DFT results

formula & symmetry & case & functional & remark & result \\
\hline
γ-CuTi-type AgZr(110) surface & - & 4.9 Å thick & rev-vdW-DF2 & - & D(E) averaged from about 0.2 eV below to about 0.2 eV above EF 1.159 states/eV per atom \\
rutile VO2(100) surface & - & 13.7 Å thick & DFT (PBE) & - & D(E) averaged from about 0.2 eV below to about 0.2 eV above EF 0.456 states/eV per atom; spin polarization ratio near the Fermi energy 96.82 %; highest spin moment of any atom 0.993 Bohr magnetons \\
HfTiC & Cmmm & (100) surface, 14.1 Å film & DFT (PBE) & - & D(E) averaged from about 0.2 eV below to about 0.2 eV above EF 0.712 states/eV per atom \\
trigonal Mn3CrTe4(10-10) surface & P-3m1 & 10.7 Å thick & DFT (PBE) & not the ground state & D(E) averaged from about 0.2 eV below to about 0.2 eV above EF 0.685 states/eV per atom; spin polarization ratio near the Fermi energy -1.15 %; highest spin moment of any atom 3.786 Bohr magnetons \\
monoclinic ordered Ta0.5Nb0.5Ru & P2/m & - & rev-vdW-DF2 & - & D(E) averaged from about 0.2 eV below to about 0.2 eV above EF 0.554 states/eV per atom \\
rhombohedral ZnCu(10-10) surface & R-3m & 3.8 Å thick & DFT (PBE) & doubtful & D(E) averaged from about 0.2 eV below to about 0.2 eV above EF 0.400 states/eV per atom \\
Sc2V & P-6m2 & (11-20) surface, 11.7 Å film & DFT (PBE) & - & D(E) averaged from about 0.2 eV below to about 0.2 eV above EF 1.054 states/eV per atom; spin polarization ratio near the Fermi energy -28.11 %; highest spin moment of any atom 2.856 Bohr magnetons \\
tetragonal CuSr2O4(001) surface & I4/mmm & 12.1 Å thick & r2SCAN meta-GGA & doubtful & D(E) averaged from about 0.2 eV below to about 0.2 eV above EF 0.271 states/eV per atom \\